[rev-vdW-DF2 with HSE06 band edges] A-lanthanum oxide, Be substituting for La (Be_La), atoms exchanged with reservoirs of the pure elements (remark: not checked against measurements): defect formation energy E^f for a mid-gap Fermi level = 3.88 eV, lowest-formation-energy charge state at midgap = -1 e